At the r²SCAN level, an O atom (bonded to 1 In, 1 Ga and 2 Zn at 1.83 to 2.12 Å) in amorphous InGaZnO4 generated with a cooling rate of 3 K/ps (defect-free, quenched sample 1) (remark: such values missed their lab check; a learned potential made the glass) shows a quadrupole coupling C_Q of ¹⁷O of -2.98 MHz and a field-gradient asymmetry η of 0.62.